compound & symmetry & system & functional & remark & defect formation energy [eV] \\
\hline
As2S2Ti7 & Imm2 & neutral S-site vacancy, supercell size: 33 atoms, reference: pure elements & r2SCAN+SOC & doubtful: it includes the strain energy of another functional's geometry & 4.73 \\
GeMg2O6Si & P1 & neutral Mg-site vacancy (4-fold site), supercell size: 30 atoms, reference: pure elements & PET-OMat-S (machine-learned potential) & - & 5.88 \\
H4PtSr2 & I4/mmm & neutral H-site vacancy (1-fold site), supercell size: 35 atoms, reference: pure elements & DFT-LDA & doubtful: it includes the strain energy of another functional's geometry & 2.11 \\
Cu4Ge3InSr2 & P-4m2 & neutral Ge-site vacancy (4-fold site), supercell size: 30 atoms, reference: pure elements & AM05 & doubtful: it includes the strain energy of another functional's geometry & 1.49 \\
HfZr3Zn8 & P3m1 & neutral Zn vacancy (site 1 of 4), 36-atom cell, from the pure elements & DFT (PBEsol) & - & 2.15 \\
Ga2In6SSe7 & P3m1 & neutral In self-interstitial, supercell size: 48 atoms, reference: pure elements & HSE06+D3(BJ) & doubtful: it includes the strain energy of another functional's geometry & 1.41 \\
Ga2LaY & P4/mmm & neutral Y-on-Ga antisite defect, supercell size: 32 atoms, reference: pure elements & PET-OMat-S (machine-learned potential) & - & 1.71 \\
HfRh6Sb & P4/mmm & neutral Sb-site vacancy, supercell size: 32 atoms, reference: pure elements & r2SCAN+SOC & - & 3.56 \\
Rb4SSe & P4/mmm & neutral S-site vacancy, supercell size: 48 atoms, reference: pure elements & optB88-vdW & doubtful: it includes the strain energy of another functional's geometry & 4.81 \\
As5Ga8P3 & Cm & neutral P-site vacancy (site 1 of 3), supercell size: 32 atoms, reference: pure elements & HSE06 hybrid DFT & doubtful: it includes the strain energy of another functional's geometry & 3.46 \\
GaRh5Y6 & C2/m & neutral interstitial C atom, supercell size: 24 atoms, reference: pure elements & vdW-DF & doubtful: it includes the strain energy of another functional's geometry & 0.90 \\
Ge6Si5Sn5 & P3m1 & neutral Sn-site vacancy (next to 3 Ge and 1 Si), supercell size: 64 atoms, reference: pure elements & DFT (PBEsol) & - & 1.90 \\